Simulation summary

Formula & Symmetry & Functional & Result \\
\hline
tetragonal SrAgCu2F8 & I-4, No. 82 & r²SCAN+U & Ag 4d orbital occupancy per atom 9.3; mean energy of the filled silver 4d states measured from the valence band edge -2.01 eV; Cu 3d orbital occupancy per atom 9.1; mean energy of the filled copper 3d states measured from the valence band edge -2.87 eV; F 2p orbital occupancy per atom 5.7; mean energy of the filled fluorine 2p states measured from the valence band edge -2.56 eV \\
LaCo5P2 & Immm & r2SCAN meta-GGA & La 5d orbital occupancy per atom 2.5; mean energy of the filled lanthanum 5d states measured from the Fermi level -2.94 eV; La 4f orbital occupancy per atom 0.2; mean energy of the filled lanthanum 4f states measured from the Fermi level -1.81 eV; Co 3d orbital occupancy per atom 7.9; mean energy of the filled cobalt 3d states measured from the Fermi level -1.92 eV \\
Sc4Hf2Sn3C3 & C2/c & r2SCAN meta-GGA & Sc 3d orbital occupancy per atom 1.8; mean energy of the filled scandium 3d states measured from the Fermi level -2.24 eV; Hf 5d orbital occupancy per atom 2.9; Sn 5s orbital occupancy per atom 1.5; mean energy of the filled tin 5s states measured from the Fermi level -7.25 eV; Sn 5p orbital occupancy per atom 2.9 \\
monoclinic InSnS2Br & P21/m, No. 11 & r²SCAN+rVV10 & In 5s orbital occupancy per atom 0.9; mean energy of the filled indium 5s states measured from the valence band edge -6.30 eV; In 5p orbital occupancy per atom 1.5; Sn 5s orbital occupancy per atom 1.8; mean energy of the filled tin 5s states measured from the valence band edge -4.72 eV; Sn 5p orbital occupancy per atom 1.6 \\
tetragonal LaRu2P2 & I4/mmm, No. 139 & r2SCAN meta-GGA & La 5d orbital occupancy per atom 2.1; mean energy of the filled lanthanum 5d states measured from the Fermi level -2.96 eV; La 4f orbital occupancy per atom 0.2; mean energy of the filled lanthanum 4f states measured from the Fermi level -1.91 eV; Ru 4d orbital occupancy per atom 7.4; mean energy of the filled ruthenium 4d states measured from the Fermi level -3.17 eV \\
La2Pd2Cu3 & C2/m & r2SCAN meta-GGA & La 5d orbital occupancy per atom 2.2; mean energy of the filled lanthanum 5d states measured from the Fermi level -2.42 eV; La 4f orbital occupancy per atom 0.2; mean energy of the filled lanthanum 4f states measured from the Fermi level -2.28 eV; Pd 4d orbital occupancy per atom 9.3; mean energy of the filled palladium 4d states measured from the Fermi level -3.24 eV \\
monoclinic Ti2Mo3Si4 & P21/c, No. 14 & r2SCAN meta-GGA & Ti 3d orbital occupancy per atom 2.9; mean energy of the filled titanium 3d states measured from the Fermi level -2.32 eV; Mo 4d orbital occupancy per atom 5.6; mean energy of the filled molybdenum 4d states measured from the Fermi level -3.12 eV; Si 3p orbital occupancy per atom 2.8; mean energy of the filled silicon 3p states measured from the Fermi level -4.23 eV \\
monoclinic Ta2V3Si4 & P21/c, No. 14 & r2SCAN meta-GGA & Ta 5d orbital occupancy per atom 4.2; mean energy of the filled tantalum 5d states measured from the Fermi level -3.34 eV; V 3d orbital occupancy per atom 4.1; mean energy of the filled vanadium 3d states measured from the Fermi level -2.39 eV; Si 3p orbital occupancy per atom 2.9; mean energy of the filled silicon 3p states measured from the Fermi level -4.49 eV \\
orthorhombic Li2Ce2Ge3 & Cmcm, No. 63 & r2SCAN meta-GGA & Ce 5d orbital occupancy per atom 2.2; mean energy of the filled cerium 5d states measured from the Fermi level -2.18 eV; Ce 4f orbital occupancy per atom 1.2; mean energy of the filled cerium 4f states measured from the Fermi level -0.32 eV; Ge 4s orbital occupancy per atom 1.4; mean energy of the filled germanium 4s states measured from the Fermi level -8.27 eV \\
orthorhombic KCoNp2S4 & Cmcm, No. 63 & r2SCAN meta-GGA & K 3p orbital occupancy per atom 6.0; mean energy of the filled potassium 3p states measured from the valence band edge -14.51 eV; Co 3d orbital occupancy per atom 7.7; mean energy of the filled cobalt 3d states measured from the valence band edge -2.02 eV; Np 6d orbital occupancy per atom 2.0; Np 5f orbital occupancy per atom 4.2 \\
orthorhombic RbLiCuF6 & Imma, No. 74 & r2SCAN meta-GGA & Rb 4p orbital occupancy per atom 6.0; mean energy of the filled rubidium 4p states measured from the valence band edge -7.30 eV; Cu 3d orbital occupancy per atom 8.6; mean energy of the filled copper 3d states measured from the valence band edge -4.28 eV; F 2p orbital occupancy per atom 5.6; mean energy of the filled fluorine 2p states measured from the valence band edge -2.15 eV \\
hexagonal CaAgSi & P-6m2, No. 187 & r2SCAN meta-GGA & Ag 4d orbital occupancy per atom 9.8; mean energy of the filled silver 4d states measured from the Fermi level -5.07 eV; Si 3p orbital occupancy per atom 3.7; mean energy of the filled silicon 3p states measured from the Fermi level -2.09 eV \\
Ti2CuGa3 & Cm & r2SCAN meta-GGA & Ti 3d orbital occupancy per atom 3.0; mean energy of the filled titanium 3d states measured from the Fermi level -1.72 eV; Cu 3d orbital occupancy per atom 9.7; mean energy of the filled copper 3d states measured from the Fermi level -3.71 eV; Ga 4s orbital occupancy per atom 1.1; mean energy of the filled gallium 4s states measured from the Fermi level -7.46 eV \\
monoclinic La12Co5Pt & C2/m, No. 12 & r²SCAN+rVV10 & Pt 5d orbital occupancy per atom 8.8; mean energy of the filled platinum 5d states measured from the Fermi level -4.04 eV \\
CaLaAuSi3 & Fmmm & r2SCAN meta-GGA & Si 3p orbital occupancy per atom 3.1; mean energy of the filled silicon 3p states measured from the Fermi level -3.50 eV \\
orthorhombic SmIr2B2 & Fddd, No. 70 & r2SCAN meta-GGA & Sm 5d orbital occupancy per atom 2.0; mean energy of the filled samarium 5d states measured from the Fermi level -3.35 eV; Ir 5d orbital occupancy per atom 7.8; mean energy of the filled iridium 5d states measured from the Fermi level -4.17 eV; B 2p orbital occupancy per atom 2.5; mean energy of the filled boron 2p states measured from the Fermi level -4.61 eV \\